formula, system, method, remark, avg. effective CN of Mg, mean Mg bond distance [Å], average Bader charge on the magnesium atoms [e], nearest oxygen vacancy–magnesium distance [Å], mean change of the bond vectors well away from the dopants [Å]
a free-standing (001) film of 6 cation layers cut from monoclinic (P21/c) ZrO2, "2×1 cell, bare, doped with 1 Mg for Zr and 1 O vacancy per 54 Å² cell, dopants in the outermost cation layer", r2SCAN+rVV10, not checked against measurements, 3.8, 1.970, 1.67, 2.38, 0.02